DFT results

| Formula | Symmetry | Case | Functional | Result |
|---|---|---|---|---|
| O4PbSi | Pmn2_1 | - | MACE-MPA-0+D3(BJ) (machine-learned potential) | ΔHf -1.79 eV atom⁻¹ |
| In2GaPAs2 | P3m1 | (11-20) surface, 4.2 Å film | HSE | calculated energy band gap 2.31 eV |